Computed values

Compound, Symmetry, Case, Method, Remark, Result, experiment
Ru3Si7, Im-3m, -, PBEsol, -, density 5.73 g/cm³; energy above competing phases 104 meV/atom; states at Fermi level 0.36 per eV per atom, -
Ti3ON, Imm2, -, r2SCAN, -, volume 11 Å³/atom, -
zinc blende InSb, F-43m, temperature: 300, r²SCAN+rVV10, -, lattice thermal conductivity in its best direction at 300 K by the Boltzmann equation in r2SCAN 15.75 W/(m K); mean lattice thermal conductivity with one isotope of each element at 300 K by the Boltzmann equation in r2SCAN 15.87 W/(m K); share of the heat-carrying phonons' scattering that is by four-phonon collisions at 300 K by the Boltzmann equation in r2SCAN 24.0 %; free path beyond which half of the heat is carried at 300 K by the Boltzmann equation in r2SCAN 343.0 nm; lattice thermal conductivity along a at 300 K by the Boltzmann equation in r2SCAN 15.75 W/(m K); lattice thermal conductivity along b at 300 K by the Boltzmann equation in r2SCAN 15.75 W/(m K), "thermal conductivity = 0.16 W/(cm K) (300 K, lattice part, n-type)"
ordered Mg0.5Hg0.5Te, R3m, -, HSEsol, -, static permittivity 12, -
W3TeO12, P1, -, r²SCAN+U, -, lattice thermal conductivity along a at 300 K by the Boltzmann equation in r2SCAN+U 11.48 W/(m K); lattice thermal conductivity along b at 300 K by the Boltzmann equation in r2SCAN+U 12.40 W/(m K); lattice thermal conductivity along c at 300 K by the Boltzmann equation in r2SCAN+U 11.07 W/(m K); lattice thermal conductivity in its best direction at 300 K by the Boltzmann equation in r2SCAN+U 12.91 W/(m K); free path beyond which half of the heat is carried at 300 K by the Boltzmann equation in r2SCAN+U 27.1 nm; mean lattice thermal conductivity with one isotope of each element at 300 K by the Boltzmann equation in r2SCAN+U 11.69 W/(m K), -
CaGa2I6, R3, -, HSE06, -, calculated band gap 3.3 eV, -
Ga2Al4O9, C2/m, -, HSE06, -, energy of formation -2.7 eV/atom, -
NbCo2B, P21/c, "wavelength: 920, thickness: 10", "PBEsol, for the best-conducting or the mean polarisation", above a zero of ε1 at 0.59 eV that is too damped to count, energy of the lowest plasmon for the best-conducting or the mean polarisation 21.40 eV, -
ordered ZnTe0.8S0.2, Imm2, -, r2SCAN, -, lattice thermal conductivity in its best direction at 300 K by the Boltzmann equation in r2SCAN 9.49 W/(m K), -
La2IrAu, P21/m, -, r2SCAN, -, energy of formation -0.9 eV/atom, -
Zn2GeSiAs4, I-4, -, HSE06, -, static permittivity 13, -
Mg2ZnS3, Cc, (33-1) surface plane, r²SCAN+rVV10, -, surface energy 0.7 J/m2, -
Cu2CdGeTeS3, Cm, -, r2SCAN, -, net moment 0.0 μB/atom, -
TaMo2Be2, P4/mbm, (100) surface, r2SCAN, -, surface energy 3.5 J/m2, -
Cu2SiS3, Cmc21, -, "strained cells' levels (r²SCAN, without spin-orbit coupling)", -, electrons' deformation potential 3.2 eV, -
chalcopyrite ZnGeP2, I-42d, -, "AMSET without the carriers' screening of phonons (r²SCAN's bands fitted to HSE06's, with spin-orbit coupling)", -, mobility of electrons at 900 K by AMSET 97 cm²/(V s); peak power factor with electrons at 900 K by AMSET 82.8 μW/(cm K²); Seebeck coefficient with 10¹⁹ electrons per cm³ at 900 K by AMSET -459 μV/K; peak figure of merit with electrons at 900 K for an assumed lattice 2.35; mobility of electrons at 900 K by AMSET along the second-best axis 84 cm²/(V s); rate at which polar phonons scatter electrons in the pure crystal at 900 K 36.7 per ps, -